## Nb14PtSn (space group Cmmm)
r2SCAN results
theoretical band gap: 0.00 eV

## Ho2CuGe4O12 (space group P-1)
HSE06 results
remark: 4f levels left out
theoretical band gap: 4.30 eV